* CdZnO2 in R3m: r2SCAN mean Bader atomic volume of cadmium 16.5 Å³, mean Bader atomic volume of zinc 11.3 Å³, mean Bader atomic volume of oxygen 13.9 Å³
* Mn3Ca3N5 in P-1: r2SCAN me* (DOS) 4.4 m_0, CB effective density of states at room temperature 2.3e+20 cm^-3, separation between the lowest conduction band and the next one of the same spin 0.06 eV, hole eff. mass 4.4 m_0, hole density-of-states effective mass 4.4 m_0, effective density of states for holes at room temperature 2.3e+20 cm^-3
* C13H13N3OS in P21: r²SCAN+rVV10 shifted to the HSE06 gap refractive index extrapolated to infinite wavelength 2.00, electronic dielectric constant 4.00, real part of the complex refractive index at 589 nm 2.18, long-wavelength birefringence 0.164, birefringence Δn at 589 nm 0.203, Abbe coefficient 5.0
* IrRh2Co in I-4m2: r2SCAN size of the spin moment per cobalt atom with spin-orbit interaction included 2.15 μ_B, size of the spin moment per iridium atom with spin-orbit interaction included 0.30 μ_B, total spin moment (SOC included) 2.76 μB per formula unit
* C4H12CuN2O4 in P21/c: r²SCAN+rVV10 VBM offset between the two spin channels 0.71 eV, CBM offset between the two spin channels 2.37 eV
* IrBi2LiO6 in P21/c: r2SCAN me* (DOS) 3.6 m_0, CB effective density of states at room temperature 1.7e+20 cm^-3, separation between the lowest conduction band and the next one of the same spin 0.00 eV, hole eff. mass 1.9 m_0, hole density-of-states effective mass 2.7 m_0, effective density of states for holes at room temperature 1.1e+20 cm^-3
* ZnAgSc2 in Fm-3m: r2SCAN bare Drude plasma energy 5.16 eV, energy of the lowest plasmon mode 12.42 eV, plasmonic figure of merit −ε′/ε″ at 633 nm 0.01, solar absorptance of an opaque sample 47 %, daylight transmission at 10 nm thickness 40 %, average interband ε₂ between 800 and 2500 nm 9.6
* Cu4Dy4K2S9 in C2/m: r2SCAN mean Bader atomic volume of potassium 20.0 Å³, mean Bader atomic volume of dysprosium 15.3 Å³, mean Bader atomic volume of copper 13.6 Å³, mean Bader atomic volume of sulfur 27.3 Å³
* GaRhTiMg in F-43m: r2SCAN mean Bader atomic volume of magnesium 5.3 Å³, mean Bader atomic volume of titanium 11.5 Å³, mean Bader atomic volume of rhodium 24.6 Å³, mean Bader atomic volume of gallium 18.2 Å³
* ordered BaPt2Sb1.5As0.5 in P-4m2: r2SCAN absorption cross section per particle volume (C_abs/V) for a small sphere immersed in water, 400 to 700 nm 24 μm²/μm³, absorption cross section per particle volume (C_abs/V) for a small sphere immersed in water, 700 to 1350 nm 7.3 μm²/μm³
* (C6H8N4)I2 in C2/m: r²SCAN+rVV10 calculated minimum vertical gap between the valence and conduction bands 3.07 eV, calculated band gap including spin-orbit coupling 2.79 eV
* MoSn3F9 in Cc: HSE06 max. abs. magnetic moment per Mo atom (within atomic spheres) 1.76 μ_B
* PuTlK2Cl6 in P21/c: r²SCAN+U VBM offset between the two spin channels 1.17 eV, CBM offset between the two spin channels 1.64 eV
* kermesite (Sb2OS2): r²SCAN+rVV10 hole eff. mass (16° from a) 0.77 m_0, mh* (5° from b) 1.2 m_0, hole mass 3° off the ab-plane normal 12 m_0
* AuNiMn2N in P4/mmm: r2SCAN largest sphere-integrated spin magnetic moment 3.34 μ_B, altermagnetic stabilisation energy, min E_other − min EAM -101 meV per magnetic atom
* rhombohedral perovskite NiLaO3: r²SCAN+U mean Bader charge on lanthanum atoms 2.16 e, mean Bader charge on nickel atoms 1.44 e, mean Bader charge on oxygen atoms -1.20 e
* NiMnSrAs2 in I-4m2: r2SCAN magnetic moment 0.61 μB/atom
* Hg4SiS6 in Cc: r2SCAN valence-band separation Ev1 − Ev2 0.00 eV
* BaGeTeO6 in P-31c: r2SCAN hole effective mass in the ab plane 4.4 m_0, hole effective mass along [001] 5.5 m_0
* LaScPt in P4/nmm: r2SCAN formation energy per atom -0.99 eV per atom
* ZnCu2Pd6 in C2/m: r2SCAN R at λ = 450 nm 61 %, R at λ = 550 nm 64 %, R at λ = 633 nm 67 %, R at λ = 650 nm 67 %
* BiAl2Sb in I-42d: r²SCAN+rVV10 modulus of rigidity 29.1 GPa, tensile modulus 73.6 GPa, Poisson ratio 0.26, theoretical density 5.24 g/cm3, bulk modulus 51.9 GPa, universal elastic anisotropy (AU) 0.51
* Bi3Yb4 in I-43d: r²SCAN+rVV10 DOS at EF 2.06 per eV per atom
* BiAgS2 in R-3m: r²SCAN+rVV10 ab-plane effective electron mass 0.21 m_0, electron effective mass me* along the c direction 3.0 m_0
* C26H22CuN8O12 in P-1: r²SCAN+rVV10 shifted to the HSE06 gap direct-transition absorption onset at α = 1 × 10⁴ cm⁻¹ 4.13 eV, calculated absorption onset relative to the band gap 0.02 eV, direct-transition absorption onset at α = 10 × 10⁴ cm⁻¹ 5.72 eV, direct-transition absorption coefficient α(589 nm) 0.00 per μm, maximum theoretical PV efficiency for a 0.5-micrometer-thick absorber (direct absorption only) 0.0 %
* Ca5Cu2Ag in I4/mcm: r2SCAN color coordinate L* 87, a* value 0.00, b* coordinate in CIELAB colour space 6, C* (CIELAB color) 6
* MoTaO4 in I41md: r²SCAN+U shifted to the HSE06 gap calculated absorption onset relative to the band gap 0.87 eV, direct-transition absorption onset at α = 10 × 10⁴ cm⁻¹ 1.85 eV, direct-transition absorption coefficient α(589 nm) 13 per μm, maximum theoretical PV efficiency for a 0.5-micrometer-thick absorber (direct absorption only) 6.2 %
* MnMgCa2Se4 in P2/m: r2SCAN formation energy per atom -1.72 eV per atom
* Y2MgRh5Si2 in P4/mbm: r2SCAN cell volume per atom 16.5 Å3/atom
* SnCuRuNb in F-43m: r2SCAN CBM effective mass 0.43 m_0
* Zn23Zr6Si in Fm-3m: r2SCAN imaginary dielectric function ε2 (interband only) at 3 eV 19, imaginary dielectric function ε2 (interband only) at 5 eV 9.7
* LaSnTe in P4/nmm: r²SCAN+rVV10 zz component of the La electric-field-gradient tensor in its principal axis system 3.56 ×10²¹ V/m², quadrupole asymmetry parameter for lanthanum 0.00, magnitude of the La quadrupole coupling constant 17.7 MHz, highest ν_NQR(La) 3.80 MHz, zz component of the Sn electric-field-gradient tensor in its principal axis system -24.5 ×10²¹ V/m², quadrupole asymmetry parameter for tin 0.00